DFT results

a-WO3 (4.1 OH/nm², model of W native oxide) vs. a-SiO2 (4.1 OH/nm²), initial uptake of (ethylcyclopentadienyl)(pyrrolyl)ruthenium with no inhibitor, partial pressure of the precursor: 10 Pa | transition-state theory on rev-vdW-DF2//r²SCAN+rVV10 (no better than guessing on published processes) (remark: this method missed its lab check on sticking probabilities; first steps on ideal surfaces, not a film's selectivity; one patch of a glass that a learned potential made; the slab has a lower form; this approach missed its lab check on selectivity; uptake on SiO2 is rough) | log₁₀ of the uptake selectivity ratio, oxidized W over SiO2, at 250 °C 5.6 | log₁₀ of the uptake selectivity ratio, oxidized W over SiO2, at 350 °C 4.6